1. Ta1 W2 in Fmmm, No. 69, uniaxially strained by +0.75% along [010]: PET-OMAD-S (machine-learned potential) volume 16.3 Å³/atom
2. ordered Sn0.5Ge0.5HfO3, ultrathin sheet, strained +0.5% along both in-plane axes: PBEsol theoretical smallest direct gap 3.448 eV
3. Cl1 Li4 P1 in R-3m, No. 166, (0001) in-plane biaxial strain of -4.5%, no out-of-plane cell relaxation: PBEsol theoretical smallest direct gap 0.562 eV
4. Al1 In1 N1 Sb1 in P3m1, No. 156, uniaxially strained by -2% along [0001]: LDA lowest optical phonon at the zone centre (negative if imaginary) 59.25 cm⁻¹
5. Ga2PSb in R3m, at 8 GPa: r²SCAN volume 22.1 Å³/atom
6. Ba3ZnP2O in P4/mmm: PBEsol theoretical band gap 0.41 eV
7. C1 N3 Ta4 in Cmmm, No. 65: PBEsol density of states within about 0.2 eV of the Fermi level 0.340 states/eV per atom
8. HfGeO4 in I-4m2: HSE06@PBE theoretical smallest direct gap 4.651 eV